Simulation summary

[DFT-PBE] ordered Sc0.5Al0.5N [C2/m]: mass per unit volume = 3.532 g/cm^3, avg. NN distance rNN = 1.980 Å, lattice parameter a = 10.61 Å, b = 3.487 Å, length of lattice vector c = 6.207 Å, conventional-cell β = 125.1 degrees